Q: What does r2SCAN give for triclinic BaCr2SnS5 (P-1, #2) (remark: the magnetic order is undecided)?
A: The magnetic moment is 0.67 μB per atom.

Task: estimate the r2SCAN result for Ir2CoSb (I4/mmm).
Answer: magnetic moment 0.54 μB per atom